Simulation summary

We ran r2SCAN on Sc2PdAl in P4/mmm and found that its hyperbolic bandwidth is 0.00 eV and its average interband contribution to Im(ε) in the 800–2500 nm range is 28.
When BaIrAuBi2 in P21/m is calculated with r²SCAN+rVV10, the hyperbolic bandwidth is 0.00 eV and the average interband contribution to Im(ε) in the 800–2500 nm range is 24.